First-principles data

ScW2Al4 [I4/mmm] / DFT-r2SCAN / nearest neighbours (Al–Al): 2.59 Å / nearest neighbours (W–W): 2.64 Å / nearest neighbours (Sc–Al): 2.84 Å
tetragonal Au2LaBa [P4/mmm] / DFT-r2SCAN / nearest neighbours (La–Au): 3.18 Å / nearest neighbours (Ba–Au): 3.58 Å